First-principles data

r²SCAN predicts that Nb2AuAl3 (space group P63/mmc, no. 194) has a width of the photon-energy interval showing hyperbolic behaviour of 0.00 eV, a C* value in CIELAB colour space of 2, a lightness in CIE L*a*b* colour space of 79, a CIELAB a* of -1, a CIELAB yellow-blue coordinate b* of 2 and a minimum plasma frequency over polarization directions of 1.93 eV.
r2SCAN+rVV10 predicts that the (110) surface of LaMoO4 (space group P21/c) (remark: perhaps lowered by a distortion) has an E_surf of 0.98 J/m^2.
r²SCAN gives Zr8C3N2 (space group R-3m) a cell volume per atom of 15.5 Å³/atom.
r²SCAN gives the (10-11) facet of boron subphosphide (space group R-3m, no. 166) an E_surf of 2.65 J/m^2.
r2SCAN+rVV10 gives Li2Tl2GeTe4 (space group Fmm2, no. 42) (remark: without LO-TO splitting) a top zone-centre optical mode of 377 1/cm.
r2SCAN, for one domain at 0 K predicts that Hg2BeTe3 (space group Cmc21, no. 36) has a magnitude of the longitudinal piezoelectric coefficient d_33 along c of 0.7 pC/N.
r2SCAN+rVV10 gives PrGaTe2 (space group Cmcm, no. 63) (temperature: 300) a r2SCAN BTE 4ph share of heat-carrying phonon scattering at T = 300 K of 9.8 % and a thermal-conductivity-weighted median phonon mean free path at 300 K from r2SCAN BTE calculations of 25.8 nm.
r²SCAN gives Zn2GeSiP4 (space group I-4) a r2SCAN-BTE phonon thermal conductivity at 300 K, maximised over all directions of 31.45 W/(m K).